First-principles data

* amorphous In-Ga-Zn oxide (In:Ga:Zn = 1:1:2), In atom (neighbours O at 2.06, 2.07, 2.10, 2.15 and 2.16 Å; nearest metal Zn at 3.00 Å; 4.77 Å from the defect) at an O vacancy (charge +1; the missing O was bonded to 1 In and 2 Ga; nearest metals Ga at 1.8 Å, In at 2.3 Å, Ga at 3.0 Å, Zn at 3.1 Å and Ga at 3.4 Å): HSE06 on r²SCAN geometries (remark: not checked against measurements; a learned potential made the glass; it may ionize in a larger cell; this method's Ga and In couplings were 30 to 70% too small in two measured radicals; the isotropic part lacks core polarization; this form is never the stable one in HSE06) a_iso(¹¹⁵In) 354 MHz, smallest-magnitude principal value of the ¹¹⁵In hyperfine tensor 346 MHz, principal ¹¹⁵In hyperfine coupling constant of intermediate magnitude 347 MHz, ¹¹⁵In hyperfine coupling tensor principal component (largest in magnitude) 370 MHz